DFT results

* La2Mn2O3Se2 [I4/mmm, tetragonal], spin-paired calculation: DFT-PBE volume 15.9 A^3/atom
* ScInAl2O6 [R32, rhombohedral], R32 site ordering, fraction of unlike pairs = 0%: DFT-PBEsol D_calc 4.984 g cm⁻³, avg. NN distance rNN 1.964 Å, a 5.127 Å, lattice parameter c 27.20 Å
* MoSeO4 [Cmmm, orthorhombic]: DFT-PBEsol (remark: not the ground state) density of states within about 0.2 eV of the Fermi energy 0.479 states/eV per atom, spin polarization near EF 21.31 %, maximum spin magnetic moment on a single atom 0.940 μ_B
* ordered Mg0.4Zn0.6O [Imm2, orthorhombic]: DFT-PBEsol average electron effective mass 0.24 mₑ
* titanium orthosilicate [Cmmm, orthorhombic], (010) in-plane biaxial strain of +1.5%, no out-of-plane cell relaxation: DFT (LDA) hole conductivity effective mass (directional harmonic mean) 1.890 mₑ
* TiWSi4 [Amm2, orthorhombic], biaxial ε∥ = +0.8%, (001) plane: SevenNet-0 (machine-learned potential) E_strain 1.064 meV atom⁻¹, mean biaxial stress (tension positive) 1.457 GPa
* Fe3CdSn [R3m, rhombohedral], biaxial ε∥ = +0.75%, (0001) plane: PET-OMat-S (machine-learned potential) E_strain 1.086 meV atom⁻¹, mean biaxial stress (tension positive) 1.448 GPa
* Sr3HfF10 [Pmmm, orthorhombic]: SevenNet-0 (machine-learned potential) frequency of the lowest Γ-point optical mode (negative values denote imaginary frequencies) 27.91 cm-1